Computed values

Formula & System & Functional & Remark & Zinc-67 quadrupolar coupling C_Q [MHz] \\
\hline
amorphous mixed oxide of indium, gallium and zinc in the atomic proportions 1:3:6 & Zn atom (bonded to 5 O; 3.73 Å from the defect) at an O vacancy holding one H (charge -1; as H on metal; the missing O was bonded to 1 In, 1 Ga and 2 Zn; nearest metals Zn at 1.5 Å, Ga at 1.7 Å, Zn at 2.0 Å, In at 2.6 Å and Ga at 3.5 Å) & HSE06 on r2SCAN geometries & such values missed their lab check; a learned potential made the glass; metals trap two of the electrons, and in HSE06 such forms are almost never as stable as charge +1; the sign means little, as η is near 1 & -5.2 \\